* Ni<sub>3</sub>In(100) in I4/mmm, film 3.8 angstroms in thickness: vdW-DF-C09 (remark: doubtful: it includes the strain energy of another functional's geometry) surface energy 2.1 J/m2